Calculated properties

Formula; Space group; Method; Remark; E − E_1T [meV/atom]
stannic sulfide; No. 194; r2SCAN+D3(BJ); doubtful: it includes the strain energy of another functional's geometry; 318.3
zirconium(IV) telluride; No. 194; PBE+D3(BJ); -; 122.6
hafnium(IV) selenide; No. 194; DFT-r2SCAN; doubtful: it includes the strain energy of another functional's geometry; 203.7